compound; symmetry; theory; colour parameter L*; a* coordinate in CIELAB color space; b* value; C* value in CIELAB color space
RhPd2Bi; #123; DFT-r2SCAN; 83; 1; -2; 3
MgRhAu2; #123; DFT-r2SCAN; 80; 1; 4; 4
Ta2Pd6Pt; #12; DFT-r2SCAN; 79; 1; 1; 1
MnRh5Ga4; #123; DFT-r2SCAN; 76; -1; 3; 3
Sr2Pt2GaAl; #72; DFT-r2SCAN; 80; 0.00; 4; 4
SbTeSe4; #10; r²SCAN+rVV10; 76; -3; -1; 3
Ca2MgZn3; #194; DFT-r2SCAN; 90; 1; 3; 4
HfZr3Zn2; #123; DFT-r2SCAN; 79; 2; 4; 5
MgSn3; #194; DFT-r2SCAN; 95; -1; 1; 1
Y2PdN2; #139; DFT-r2SCAN; 67; 2; 18; 18
CaCu6Au6; #71; DFT-r2SCAN; 83; 3; 9; 10
BaPd2As2; I4/mmm; DFT-r2SCAN; 71; 0.00; 7; 7
Sr4Ta3O10; #139; DFT-r2SCAN; 59; 35; 66; 75
NiAuGe2; #164; DFT-r2SCAN; 83; 1; 9; 9
TiCuAg; #129; DFT-r2SCAN; 86; -4; 10; 10
Sr4Pt2Al3; #12; DFT-r2SCAN; 79; 3; 10; 10
ScPt6Ga; #123; DFT-r2SCAN; 80; 2; -5; 5
SrPd2P2; #123; DFT-r2SCAN; 71; -5; 7; 9
BiPtS; #198; DFT-r2SCAN; 74; 0.00; 3; 3
SrAg4Ga2; #65; DFT-r2SCAN; 84; 0.00; 1; 1
Ce2Sb; #139; r²SCAN+rVV10; 71; 0.00; 2; 2
Ba2Pt4AgAs3; P-4m2; DFT-r2SCAN; 75; -4; 9; 10
Ca3Cu2Ga9; #71; DFT-r2SCAN; 83; 1; 1; 1
Ca2Ru2Rh3B4; Fmmm; DFT-r2SCAN; 73; 3; 9; 10